crystal; system; method; remark; ²H quadrupole coupling constant C_Q [MHz]; quadrupolar asymmetry parameter ηQ
am-InGaZnO4; "H atom (of a hydroxyl; nearest O at 0.983 and 1.80 Å; its O has Ga at 1.96 Å (which has 4 O), Zn at 2.03 Å (4 O), In at 2.48 Å (5 O)) at interstitial H (charge -1; as a hydroxyl; nearest metals Zn at 2.3 Å, Ga at 2.4 Å, Zn at 2.6 Å, Ga at 2.7 Å and Zn at 2.7 Å)"; r2SCAN; "such values missed their lab check, which had only other elements; a learned potential made the glass; the structure isn't a minimum in HSE06; it may ionize in a larger cell; metals trap two of the electrons, and in HSE06 such forms are almost never as stable as charge +1; includes a lasting rearrangement of the glass"; 0.234; 0.02